Q: What does PBEsol+DMFT give for Co2Se3(0001) surface (space group R-3c) (5.2 Å thick layer)?
A: The calculated E_g is 0.00 eV.